Q: What does PET-OMAD-S (machine-learned potential) give for GaB2N3 (Imm2)?
A: The elastic-constant Debye temperature T_D is 1129 K.